Calculated properties

FeLuO6Sr2 [Fm-3m]
functional: MACE-MPA-0 (machine-learned potential)
remark: not the ground state
polycrystalline longitudinal elastic wave velocity vl: 5.705 km s⁻¹
speed of sound (shear waves, polycrystal): 3.158 km s⁻¹
Debye characteristic temperature from elastic data: 442.6 K

InAl3PSb3 [R3m]
functional: DFT (r2SCAN)
ρ: 4.349 g/cm3
avg. NN distance rNN: 2.548 angstrom
lattice constant a: 8.601 angstrom
c-axis length: 10.59 angstrom
mean separation ⟨d⟩ between aluminum and its 4 closest neighbors: 2.610 angstrom

AsAu5Y [P4/mmm]
functional: DFT (PBEsol)
lowest zone-center optical phonon frequency (negative if imaginary): 36.84 cm^-1

Mo2SSe7V2 [P3m1]
functional: rev-vdW-DF2
DOS within ~0.4 eV of EF: 0.292 states/eV per atom
near-EF spin polarization: -15.00 %
largest on-site spin moment: 0.850 Bohr magnetons

CuIr2Nb [P4/mmm]
functional: hybrid DFT (HSE06)
heat of formation: -0.4 eV atom⁻¹

F6MnSn [P-1], cell parameters taken from CuSnF6
functional: DFT (r2SCAN)
largest on-site spin moment: 4.388 Bohr magnetons

ilmenite-type ZnSnO3 [R-3], +2.4% uniaxial strain along [0001]
functional: PET-MAD-S 1.6 (machine-learned potential)
remark: without LO-TO splitting
maximum zone-center phonon frequency (no LO-TO splitting): 622 cm^-1

Pt3S2Se3Te [Cm], -1% [010] uniaxial strain
functional: rVV10
volume: 22 Å³/atom